Simulation summary

0°-aligned WSe2 homobilayer with a lateral offset midway between those of AbA BcB and AbA CaC stacking, site order bottom to top, uppercase = anion, symmetric double-gate doping, Tel = 300 K, fixed ions
functional: rev-vdW-DF2 with spin-orbit coupling
remark: not checked against measurements
Fel − Fel(AbA BcB) at 3×10¹³ electrons per cm²: 16.31 meV per unit cell